formula	system	functional	remark	result
O vacancy near an interface of the La-doped HfO2/SiO2 bilayer on Si(001)	1.0 Å into the amorphous HfO2 from interface 2, the first interface of SiO2 with HfO2, total charge +1, reaction: H in the O vacancy → the vacancy + H on a nearby anion	r2SCAN	one path at one site in one model; not checked against measurements	forward activation energy 1.55 eV; energy of the transition state relative to the final state 0.53 eV; reaction energy, ΔE 1.03 eV
V_O near the SiO2/Si(001) interface, model 3	0.9 Å into the Si from interface 1, total charge 0, reaction: among the atoms of Si-Si + NH3, a step that breaks N-H and forms Si-H	HSE06	one path at one site in one model; a more direct path may be much lower; not checked against measurements	forward activation energy 0.49 eV; energy of the transition state relative to the final state 0.81 eV